Simulation summary

[r2SCAN] Zr2Pd [C2/m]: density of states within about 0.4 eV of the Fermi level = 0.667 states/eV per atom, highest zone-centre vibration of the computed cell = 228.7 cm⁻¹
[PBEsol] Cu₁₀CoNi [I4/mmm], at the lattice parameters of Ir₁₀CoNi: density of states within about 0.4 eV of the Fermi level = 0.681 states/eV per atom, spin polarisation near the Fermi level = -47.47 %, largest spin moment on one atom = 1.759 μB
[PBEsol] YZrSb₂ [C2/m]: density of states within about 0.4 eV of the Fermi level = 0.476 states/eV per atom
[TM] Ta₁₀MoW [C2/m], +1.5% biaxial strain in (001), no Poisson relaxation: density of states within about 0.4 eV of the Fermi level = 1.169 states/eV per atom